First-principles data

interstitial N at the coincidence interface of tetragonal MoSi2(110) with N-terminated TiN(111), 0.71 nm² of interface per solute atom, surface cell ratio 4:9, relative rotation 0.1°, residual TiN strain 0.9% / 0.6%
functional: r²SCAN
remark: this method missed its lab check; an idealized interface, with no sites tried inside the TiN; the fracture surfaces are metastable
solute-induced change in the work of separation per solute atom in the Rice-Wang model, solute on the MoSi2 side after fracture (negative = embrittling): -1.34 eV
change in interfacial work of separation ΔW_sep per area, solute on the MoSi2 side after fracture: -0.30 J/m^2